Calculated properties

| compound | symmetry | system | theory | result |
|---|---|---|---|---|
| In1 N4 Sc3 | No. 194 | - | r2SCAN | calculated direct band gap 1.71 eV |
| Ag1 O5 Ti1 V1 | No. 2 | - | r2SCAN | net magnetic moment μ 0.0 μB/atom |
| O6 Ti2 W1 | No. 60 | - | r²SCAN+U | E<sub>f</sub> -2.8 eV/atom |
| Hf2TeSe | P-6m2 | (0001) surface | r2SCAN | specific surface energy 1.2 J m⁻² |